Hf3GeO8 [I-42m] by DFT (r2SCAN) -> hole polaron migration barrier 0.22 eV
zircon (ZrSiO4) by DFT (r2SCAN) -> hole polaron migration barrier 0.12 eV